An In atom (bonded to 6 O; 3.74 Å from the defect) at an O vacancy holding two H (charge 0; as two H on metals; the missing O was bonded to 2 In and 1 Zn; nearest metals In at 2.0 Å, Zn at 2.1 Å, In at 2.1 Å, Zn at 3.6 Å and Zn at 3.6 Å) in InGaZnO4 (amorphous, low density, 5.53 g/cm³) was studied in LAK on r2SCAN geometries (remark: such values missed their lab check, which had only other elements; a learned potential made the glass), where its QCC C_Q for In-115 equals -174 MHz. Within ωB97M-V//r2SCAN+rVV10, Ta(NtBu)(NEt2)3 adsorbed on hydroxylated monoclinic HfO2(-111), with 2.3 terminal OH and 2.3 bridging OH per nm² (coverage 0.57 per nm², reacted: TaC16H40N4 (with H from the surface, on O)) (remark: not checked against measurements; other products may be lower) is found to have a reactive adsorption energy from the gas (negative if exothermic) of -1.90 eV. The reaction O-H* + Ru(PhEt)(Et-chd) → O-Ru(PhEt)(Et-chd·H)* (Ru(PhEt)(Et-chd) = (1-ethyl-1,4-cyclohexadiene)(ethylbenzene)ruthenium) on amorphous SiO2 with 4.1 OH per 100 Å² of surface (1.45 nm² cell, gas at 10 Pa) was studied in transition-state theory on rev-vdW-DF2//r2SCAN+rVV10 (remark: this method missed its lab check on sticking probabilities; a higher saddle may lie on the way; a lower path may exist; an approximate top, which may be no true saddle; one patch of a glass that a learned potential made; the adsorbed and transition states count from slightly different forms of the surface; the product can fall back, so it assumes a further step that takes 1 s; the slab has a lower form), where its common logarithm of the net per-site reaction rate in s⁻¹ at 150 °C, competition from other reactions ignored equals -2.4, its common logarithm of the net per-site reaction rate in s⁻¹ at 250 °C, competition from other reactions ignored equals -5.1, its common logarithm of the net per-site reaction rate in s⁻¹ at 350 °C, competition from other reactions ignored equals -6.9 and its common logarithm of the net per-site reaction rate in s⁻¹ at 450 °C, competition from other reactions ignored equals -8.2. the reaction Ti(CH3CH(CH3)O)(CH3C(CH3)O)* → Ti(CH3CH(CH3)O)* + CH3C(CH3)O* on Si-terminated C54-TiSi2(111) was studied in rev-vdW-DF2 (remark: this method missed its lab check; the barrier may be too low, as DFT didn't follow the whole path), where its activation energy from the adsorbed reactant equals 0.85 eV.